Crystal; Symmetry; System; Theory; Remark; Result
bare C54-TiSi2(001) surface relative to amorphous HfO2 (OH density 6.7 nm⁻²); -; "initial uptake of tetrakis(dimethylamido)hafnium after the inhibitor pyridine (100 Pa; a layer with a one-molecule gap in each cell wherever it stays), p_precursor = 10 Pa"; transition-state theory on r²SCAN+rVV10 (no better than guessing on published processes); "this method missed its lab check on sticking probabilities; first steps on ideal surfaces, not a film's selectivity; one patch of a glass that a learned potential made; the slab has a lower form; this approach missed its lab check on selectivity; uptake on TiSi2(001) is rough"; "log₁₀ of the uptake-rate ratio of TiSi2(001) to HfO2 at 150 °C -21.9; log₁₀ of the uptake-rate ratio of TiSi2(001) to HfO2 at 250 °C -19.8; log₁₀ of the uptake-rate ratio of TiSi2(001) to HfO2 at 350 °C -18.4"
amorphous Si4O5N2; -; one He atom, at one cell's bottleneck, in a ring of 6 Si, 3 N and 3 O atoms, centred 2.04 Å from the nearest atom of the undisturbed glass, closest contact He to O 2.27 Å, at the transition state; r²SCAN+rVV10; a learned potential made the glass; "net charge on the He atom by Bader partitioning -0.02 e; maximum atomic displacement of the glass 0.26 angstrom; host strain energy 0.10 eV"
gaseous C6H5I; -; name: iodobenzene; ωB97X-D3(BJ); -; zero-point vibrational energy (ZPVE) 2.477 eV
V_O in low-density a-InGaZnO4 (4.75 g/cm³); -; simulation cell of 168 atoms, sample ID 8, Fermi level at the conduction band bottom, energies vs. ½O2; DD-PBE0; "a learned potential made the glass; not checked against measurements"; minimum formation energy among the sites for charge 0 2.58 eV
oxygen vacancy near the SiO2/GaN(1-100) interface; -; site with 1 Ga and 1 Si neighbors in amorphous SiO2, 0.7 Å away from interface 2; HSE06; "one site in one model; a metastable level; not converged with the cell's size; this method missed its lab check"; "(+2/+1) charge transition level above the VBM of GaN 1.88 eV; CTL (+2/+1) depth below the GaN CBM 1.33 eV; +2/+1 trap level above the valence band edge of amorphous SiO2 3.12 eV; depth of the (+2/+1) defect level below the conduction band edge of amorphous SiO2 4.35 eV; (+1/0) charge transition level above the VBM of GaN 1.06 eV; CTL (+1/0) depth below the GaN CBM 2.15 eV"
gaseous CFBrI; -; name: bromofluoroiodomethyl radical; ωB97X-D3(BJ); -; zero-point vibrational energy (ZPVE) 0.201 eV
non-crystalline In–Ga–Zn oxide with [In]:[Ga]:[Zn] = 4:1:1; -; "O atom (of a hydroxyl; neighbours Zn at 2.02 Å (which has 4 O), In at 2.25 Å (5 O), In at 2.40 Å (5 O); H at 0.992 Å; 0.99 Å from the defect) at interstitial H (charge +1; as a hydroxyl; nearest metals Zn at 2.5 Å, In at 2.6 Å, Ga at 2.6 Å, In at 2.7 Å and In at 3.0 Å), broadened by 1 eV, energy scale aligned to the experimental peak of ZnO"; r²SCAN with half a core hole; "not checked against measurements; a learned potential made the glass"; "cross section at the 1st of 2 maxima in the O K-edge NEXAFS spectrum 1.01 Mb; O K-edge XANES peak height (absolute cross section, 2nd of 2 peaks) 1.42 Mb"
near-surface diffusion of atomic O into the Cu(110) slab; -; O areal density 1.8 nm⁻², from the energetically preferred site in the top 2.15 Å to that 2.15–4.3 Å below the surface; r²SCAN+rVV10 + harmonic transition-state theory on rescaled rev-vdW-DF2 geometries and vibrations; -; "log₁₀(k/s⁻¹) at 200 °C 4.7; log₁₀(k/s⁻¹) at 300 °C 6.1; log₁₀(k/s⁻¹) at 400 °C 7.1"
one molybdenum atom incorporated on the ruthenium sublattice of RuAl at 1.3 Å below the aluminum-terminated (100) face; -; -; r²SCAN+rVV10 on rescaled rev-vdW-DF2 geometries; the same calculation in rev-vdW-DF2 missed its lab check on pure metals; "substitution energy of Mo for Ru relative to bulk Mo and bulk Ru 1.93 eV; energy of the impurity at this site relative to the same kind of site 4.3 Å deep (negative means more stable here) 0.81 eV"
I2La; I4/mmm; structure optimized with r2SCAN; r²SCAN+SOC + Boltzmann transport with a constant relaxation time; "the same calculation in r2SCAN missed its lab check on Hall coefficients for a constant mean free path; without dispersion, so weakly bound layers or chains may lie too far apart; the mean Hall coefficient's sign depends on the scattering that is assumed; so anisotropic that a polycrystal's value can lie far from the mean; numerically unsure, as it hardly conducts in one direction"; "ordinary Hall coefficient R0 at 295 K in a weak field parallel to a (negative for electron-like carriers) -4.96 ×10⁻¹⁰ m³/C; normal Hall coefficient at 295 K in a weak magnetic field parallel to c (negative for n-type conduction) 6.76 ×10⁻¹⁰ m³/C; directional mean of the ordinary Hall coefficient for ωcτ ≪ 1 at 295 K (RH < 0 for electrons) -1.05 ×10⁻¹⁰ m³/C"
the reactant complex of the gas-phase reaction Si(CH3)2(N(CH3)2)2 + cyclo[NHSiH2NHSiH2] → Si(CH3)2(N(CH3)2)(NHSiH2NHSiH2N(CH3)2); -; "singlet; second reactant: a molecular model of a silazane ring of two Si; surface modeled: silicon nitride"; ωB97M-V//ωB97X-D3(BJ); "not checked against measurements; a structure keeps a stray imaginary mode"; H − H(separated reactants) at 298 K -26.6 kJ/mol
the reaction WI2* → WI* + I* on Si-terminated tetragonal WSi2(112); -; -; harmonic transition-state theory on r²SCAN+rVV10//rev-vdW-DF2; the same calculation in rev-vdW-DF2 missed its lab check on barriers; "log10 of the forward rate constant in s⁻¹ at 200 °C 8.4; log10 of the forward rate constant in s⁻¹ at 300 °C 9.1; log10 of the forward rate constant in s⁻¹ at 400 °C 9.6; log10 of the site-normalized backward rate constant in s⁻¹ at unit coverages, 300 °C 8.8"